Computed values

Formula, Space group, System, Functional, Calculated E_gap [eV]
CoIrZr, Imma, "biaxial ε_∥ = -1.5%, (010) plane", DFT-PBEsol, 0.00